[DFT-r2SCAN] a-In–Ga–Zn–O with cation ratio In:Ga:Zn = 3:2:1, O atom (bonded to 3 In and 1 Ga; 3.94 Å from the defect) at interstitial H (charge -1; as a hydroxyl; nearest metals Ga at 2.4 Å, In at 2.8 Å, Zn at 2.9 Å, Zn at 3.0 Å and Ga at 3.6 Å) (remark: such values missed their lab check; a learned potential made the glass; it may ionize in a larger cell; metals trap two of the electrons, and in HSE06 such forms are almost never as stable as charge +1; includes a lasting rearrangement of the glass): NQCC C_Q for ¹⁷O = -2.17 MHz, electric field gradient asymmetry parameter = 0.19
[DFT-r2SCAN] In-Ga-O in the amorphous phase (In:Ga at. ratio 3:1), O atom (bonded to 3 In and 1 Ga at 2.02 to 2.60 Å), quenched, defect-free, sample ID 7 (remark: such values missed their lab check; a learned potential made the glass): NQCC C_Q for ¹⁷O = 3.45 MHz, electric field gradient asymmetry parameter = 0.67
[LAK on r²SCAN geometries] a-In–Ga–Zn–O with cation ratio In:Ga:Zn = 4:1:1, O atom (bonded to 3 In and 1 Zn; 3.66 Å from the defect) at an O vacancy (charge 0; the missing O was bonded to 4 In; nearest metals In at 1.8 Å, In at 2.1 Å, In at 2.2 Å, In at 2.8 Å and In at 3.5 Å) (remark: such values missed their lab check; a learned potential made the glass; includes a lasting rearrangement of the glass): NQCC C_Q for ¹⁷O = -3.35 MHz
[DFT-r2SCAN] In-Zn-O in the amorphous phase (In:Zn at. ratio 1:1), O atom (bonded to 4 In; 3.99 Å from the defect) at interstitial H (charge -1; as a hydroxyl; nearest metals Zn at 2.5 Å, Zn at 2.5 Å, In at 2.6 Å, In at 2.9 Å and In at 3.1 Å) (remark: such values missed their lab check; a learned potential made the glass; it may ionize in a larger cell; metals trap two of the electrons, and in HSE06 such forms are almost never as stable as charge +1; includes a lasting rearrangement of the glass; the sign means little, as η is near 1): NQCC C_Q for ¹⁷O = -3.19 MHz, electric field gradient asymmetry parameter = 0.90
[LAK on r²SCAN geometries] amorphous In-Ga-Zn oxide (In:Ga:Zn = 5:1:3), O atom (bonded to 2 In and 1 Zn; to 2 In and 2 Zn without the defect; 3.09 Å from the defect) at an O vacancy (charge +2; the missing O was bonded to 2 In and 2 Zn; nearest metals In at 2.3 Å, In at 2.5 Å, Zn at 2.5 Å, Zn at 2.7 Å and Zn at 2.8 Å) (remark: such values missed their lab check; a learned potential made the glass; includes a lasting rearrangement of the glass): NQCC C_Q for ¹⁷O = 3.83 MHz
[LAK on r²SCAN geometries] In-Zn-O in the amorphous phase (In:Zn at. ratio 2:1), O atom (bonded to 3 In and 1 Zn; 3.00 Å from the defect) at interstitial H (charge +1; as a hydroxyl; nearest metals Zn at 2.4 Å, In at 2.6 Å, In at 2.8 Å, In at 2.8 Å and In at 3.4 Å) (remark: such values missed their lab check; a learned potential made the glass; includes a lasting rearrangement of the glass): NQCC C_Q for ¹⁷O = -2.62 MHz
[DFT-r2SCAN] amorphous In-Ga oxide (In:Ga = 1:2), O atom (bonded to 1 In and 2 Ga at 1.83 to 2.25 Å), defect-free, quenched sample 4 (remark: such values missed their lab check; a learned potential made the glass): NQCC C_Q for ¹⁷O = 5.21 MHz, electric field gradient asymmetry parameter = 0.68
[HSE06 on r²SCAN geometries] Ga-Zn-O in the amorphous phase (Ga:Zn at. ratio 1:2), O atom (bonded to 1 Ga and 3 Zn; 3.19 Å from the defect) at interstitial H (charge -1; as H on metal; nearest metals Zn at 1.6 Å, Zn at 1.7 Å, Zn at 2.9 Å, Zn at 3.1 Å and Ga at 3.2 Å) (remark: such values missed their lab check; a learned potential made the glass; usually not the lowest form at this charge; the sign means little, as η is near 1): NQCC C_Q for ¹⁷O = -2.52 MHz
[DFT-r2SCAN] Ga-Zn-O in the amorphous phase (Ga:Zn at. ratio 5:1), O atom (bonded to 2 Ga and 1 Zn; 3.36 Å from the defect) at an O vacancy holding one H (charge -1; as H on metal; the missing O was bonded to 3 Ga; nearest metals Ga at 1.6 Å, Ga at 2.1 Å, Ga at 2.2 Å, Zn at 3.2 Å and Ga at 3.6 Å) (remark: such values missed their lab check; a learned potential made the glass; metals trap two of the electrons; the sign means little, as η is near 1): NQCC C_Q for ¹⁷O = 4.93 MHz, electric field gradient asymmetry parameter = 0.94
[DFT-r2SCAN] InGaZnO4 (amorphous, quench rate = 270 K/ps), O atom (bonded to 3 In and 1 Zn; 3.20 Å from the defect) at an O vacancy with one H 3.0 Å away (charge -1; as H on metal; the missing O was bonded to 1 In, 1 Ga and 1 Zn; the metals nearest to the vacant site are Zn at 1.6 Å, In at 2.0 Å, Ga at 2.5 Å, Zn at 3.1 Å and Zn at 3.5 Å) (remark: such values missed their lab check; a learned potential made the glass; it may ionize in a larger cell; metals trap two of the electrons, and in HSE06 such forms are almost never as stable as charge +1; includes a lasting rearrangement of the glass): NQCC C_Q for ¹⁷O = -1.47 MHz, electric field gradient asymmetry parameter = 0.59
[HSE06 on r²SCAN geometries] a-In–Ga–Zn–O with cation ratio In:Ga:Zn = 1:4:1, O atom (bonded to 1 In, 2 Ga and 1 Zn; 2.93 Å from the defect) at interstitial H (charge +1; as a hydroxyl; nearest metals Ga at 2.5 Å, Ga at 2.6 Å, Ga at 2.6 Å, Ga at 3.1 Å and Ga at 3.2 Å) (remark: such values missed their lab check; a learned potential made the glass): NQCC C_Q for ¹⁷O = 4.05 MHz
[HSE06 on r²SCAN geometries] a-In–Ga–Zn–O with cation ratio In:Ga:Zn = 10:1:1, O atom (bonded to 2 In and 1 Zn; 2.89 Å from the defect) at an O vacancy with one H 2.6 Å away (charge -1; as H on metal; the missing O was bonded to 3 In; the metals nearest to the vacant site are In at 1.9 Å, In at 2.2 Å, In at 2.3 Å, In at 2.9 Å and Zn at 3.2 Å) (remark: such values missed their lab check; a learned potential made the glass; it may ionize in a larger cell; metals trap two of the electrons, and in HSE06 such forms are almost never as stable as charge +1): NQCC C_Q for ¹⁷O = 5.08 MHz